Simulation summary

At the RPBE ΔSCF on r²SCAN+rVV10 geometries level, a surface Ru atom (bonded to 9 Ru, and to O of the adsorbate; level with the adsorbate-free surface's top heavy atom) beside intact adsorbed BuOH on clean (0001) surface of ruthenium (coverage 0.99 per nm²) (remark: its lab check passed, but had no case like this) shows a binding energy of the Ru 3d5/2 photoemission line (zero at the Fermi level, calibrated using one measured line) of 279.81 eV and a ΔBE(Ru 3d5/2) vs. the substrate peak of -0.18 eV.
According to r²SCAN ΔSCF on r²SCAN+rVV10 geometries, a surface Ru atom (bonded to 6 Al and 4 Ru, and to C and O of the adsorbate; 0.1 Å above the adsorbate-free surface's top heavy atom; one of 3 alike) beside intact adsorbed Mo(CO)6 on pristine RuAl(110) (coverage 1.00 per nm²) (remark: its lab check passed, but had no case like this; its calibration, in a metal, may not carry over; at best metastable, as a reacted form is lower) has a binding energy of the Ru 3d5/2 photoemission line (zero at the Fermi level, calibrated using one measured line) of 278.95 eV.